DFT results

With HSE12s, we obtain for Cd7Cu [Fmmm] (on the lattice of Ag7Cu) a theoretical bandgap of 0.00 eV.
Calculations on monoclinic K2LaSbTe3S [Pm, no. 6] with HSE yield a theoretical bandgap of 1.91 eV.
Calculations on monoclinic Al2Se3S2 [Cm, no. 8] with HSE06+D3(BJ) yield a theoretical bandgap of 1.85 eV.
Calculations on triclinic C6H12S2 [P-1, no. 2] (P = 0.5 GPa) with GW (G0W0 from HSE06) yield a theoretical bandgap of 5.20 eV.
With r²SCANh, we obtain for Pb3Zn2Se2Te3 [Imm2] a theoretical bandgap of 0.55 eV.
With GLLB-SC, we obtain for trigonal Zn3STe2 [P3m1, no. 156] ([1-100] axis strained by +1%, remaining dimensions unchanged) a theoretical bandgap of 0.76 eV.
Calculations on cubic LiZrCu4 [F-43m, no. 216] with HSE yield a theoretical bandgap of 0.00 eV.
With HSE, we obtain for RuAl3 [P63/mmc] (+2% biaxial strain in the (11-20) plane) a theoretical bandgap of 0.00 eV.
With HSE, we obtain for trigonal Sc6O6SeS2 [P-31m, no. 162] a theoretical bandgap of 2.86 eV.
With r²SCAN+D3(BJ), we obtain for monoclinic Bi2Se5 [C2/m, no. 12] a theoretical bandgap of 0.66 eV.
With r²SCAN, we obtain for cubic TiMoMn4 [F-43m, no. 216] ((001) plane strained biaxially by -0.8%) a theoretical bandgap of 0.00 eV.
With r²SCAN+rVV10, we obtain for C8H8OSe2 [P-1] (at 0.5 GPa) a theoretical bandgap of 1.86 eV.